Computed values

[HISS] rhombohedral Sr₇CaN₄ [R3m, rhombohedral]: lowest optical phonon at the zone centre (negative if imaginary) = 91.99 cm⁻¹
[GGA-PBEsol] Ba2IrZnO6 [Fm-3m] (remark: not the ground state): lowest optical phonon at the zone centre (negative if imaginary) = 101.6 cm⁻¹
[GGA-PBEsol] pyrite-type zinc diselenide [Pa3̄, cubic]: lowest optical phonon at the zone centre (negative if imaginary) = 52.32 cm⁻¹, mean lattice thermal conductivity at 300 K = 1.605 W/(m K), mean lattice thermal conductivity at 300 K with a single isotope of each element = 1.611 W/(m K)
[GGA-PBEsol] Ag2Zr2Zn [I4/mmm]: lowest optical phonon at the zone centre (negative if imaginary) = 86.98 cm⁻¹
[MACE-MPA-0 (machine-learned potential)] monoclinic Mg₂Hf₂AsP₃ [Pm, monoclinic], pressure: 6 GPa: lowest optical phonon at the zone centre (negative if imaginary) = 60.55 cm⁻¹
[HSE] Heusler MnFe₂Si, +0.8% biaxial strain parallel to (110) (remark: doubtful): lowest optical phonon at the zone centre (negative if imaginary) = -42.15 cm⁻¹
[HSE] tetragonal CaCuPtSi₂ [I4̄m2, tetragonal], -1.2% biaxial strain parallel to (001): lowest optical phonon at the zone centre (negative if imaginary) = 104.5 cm⁻¹
[HSE] tetragonal Sn₂SiGeO₈ [I4̄m2, tetragonal]: lowest optical phonon at the zone centre (negative if imaginary) = 110.6 cm⁻¹
[HSE] TiV2Si2C5 [P3m1]: lowest optical phonon at the zone centre (negative if imaginary) = 80.18 cm⁻¹
[PET-MAD-S 1.6+D3(BJ) (machine-learned potential)] orthorhombic La₂WN₄ [Fddd, orthorhombic]: lowest optical phonon at the zone centre (negative if imaginary) = 56.96 cm⁻¹
[BEEF-vdW] 2H-tungsten disulfide: lowest optical phonon at the zone centre (negative if imaginary) = 16.74 cm⁻¹
[GGA-PBEsol] orthorhombic InAl₃Sb₄ [Pmm2, orthorhombic], +1.6% axial strain along [100] at fixed cross-section: lowest optical phonon at the zone centre (negative if imaginary) = 44.84 cm⁻¹